Computed values

ordered Ga0.5Al1.5BAs3 (#8), biaxially strained by -1.5% in the (001) plane, cell otherwise fixed; revPBE; computed band gap: 0.45 eV
Se1 Te1 Zr1 (#187); TPSS (remark: doubtful: it includes the strain energy of another functional's geometry); formation energy per atom: -1.00 eV atom⁻¹